Calculated properties

P21/c ZrO2 with 6.25% of the cations replaced by Ga, charge-balanced by O vacancies at 1.56% site concentration, in-plane lattice fixed to the polar phase's (001) plane at -3% biaxial strain, most stable orientation of this phase, one Zr30Ga2O63 special quasirandom structure; PBEsol (remark: not checked against measurements); ΔE vs. polar Pca21 film -39.3 meV per formula unit
P21/c Hf0.5Zr0.5O2 with 6.25% of the cations replaced by Ca, charge-balanced by O vacancies at 3.12% site concentration, in-plane lattice fixed to the polar phase's (001) plane at +2% biaxial strain, most stable orientation of this phase, one Hf15Zr15Ca2O62 special quasirandom structure; r²SCAN (remark: not checked against measurements); ΔE vs. polar Pca21 film -68.9 meV per formula unit
monoclinic (P21/c) ZrO2 with Nd on 6.25% of the cation sites and compensating vacancies on 1.56% of the O sites, clamped to the polar phase's (001) plane at 0% biaxial strain, in its own lowest orientation, one quasi-random Zr30Nd2O63 cell; PBEsol (remark: not checked against measurements); ΔE vs. polar Pca21 film -26.5 meV per formula unit
Ti-doped tetragonal HfO2 (P42/nmc) with 12.5% of the cation sites substituted, in-plane lattice fixed to the polar phase's (001) plane at -2% biaxial strain, most stable orientation of this phase, one Hf28Ti4O64 special quasirandom structure; r2SCAN+rVV10 (remark: this method missed its lab check; the tetragonal cell is distorted, and is tetragonal only on average); ΔE vs. polar Pca21 film 24.6 meV per formula unit
Lu:ZrO2 in the antipolar Pbca phase, 6.25 cation% Lu, with compensating V_O on 1.56% of O sites, in-plane lattice fixed to the polar phase's (111) plane at 0% biaxial strain, most stable orientation of this phase, one Zr30Lu2O63 special quasirandom structure; r2SCAN+rVV10 (remark: not checked against measurements); ΔE vs. polar Pca21 film -9.7 meV per formula unit
P21/c HfO2 with 6.25% of the cations replaced by Ca, charge-balanced by O vacancies at 3.12% site concentration, in-plane lattice fixed to the polar phase's (001) plane at -2% biaxial strain, most stable orientation of this phase, one Hf30Ca2O62 special quasirandom structure; PBEsol (remark: not checked against measurements); ΔE vs. polar Pca21 film -25.6 meV per formula unit
P21/c HfO2 with 12.5% of the cations replaced by Sc, charge-balanced by O vacancies at 3.12% site concentration, in-plane lattice fixed to the polar phase's (001) plane at 0% biaxial strain, most stable orientation of this phase, one Hf28Sc4O62 special quasirandom structure; r2SCAN+rVV10 (remark: not checked against measurements); ΔE vs. polar Pca21 film -33.6 meV per formula unit
P21/c HfO2 with 6.25% of the cations replaced by Er, charge-balanced by O vacancies at 1.56% site concentration, in-plane lattice fixed to the polar phase's (111) plane at +2% biaxial strain, most stable orientation of this phase, one Hf30Er2O63 special quasirandom structure; LDA (remark: not checked against measurements); ΔE vs. polar Pca21 film -4.3 meV per formula unit
sub-stoichiometric tetragonal HfO2 (P42/nmc) with 3.12% uncompensated vacancies on O sites, sharing the in-plane lattice of the polar phase's (111) film at 0% biaxial strain, in the orientation where its own energy is lowest, Hf32O62 computational cell; PBEsol (remark: the same calculation in r2SCAN+rVV10 missed its lab check); ΔE vs. polar Pca21 film 68.3 meV per formula unit
HfO2 in the tetragonal P42/nmc structure with Be replacing 3.12% of the cations, charge-balanced by vacancies on 1.56% of the O sites, in-plane lattice fixed to the polar phase's (111) plane at +2% biaxial strain, most stable orientation of this phase, one Hf31BeO63 special quasirandom structure; r²SCAN (remark: the same calculation in r2SCAN+rVV10 missed its lab check; the tetragonal cell is distorted, and is tetragonal only on average); ΔE vs. polar Pca21 film 11.6 meV per formula unit
Pca2₁ HfO2 with 6.25% La on cation sites, compensated by vacancies on 1.56% of O sites, in-plane lattice fixed to the polar phase's (001) plane at 0% biaxial strain, most stable orientation of this phase, one Hf30La2O63 special quasirandom structure; r2SCAN+rVV10 (remark: not checked against measurements); ΔE vs. polar Pca21 film 0.0 meV per formula unit
monoclinic ZrO2 (P21/c), in-plane lattice fixed to the polar phase's (011) plane at -2% biaxial strain, most stable orientation of this phase; HSE06 on r2SCAN+rVV10 geometries (remark: not checked against measurements); ΔE vs. polar Pca21 film -60.8 meV per formula unit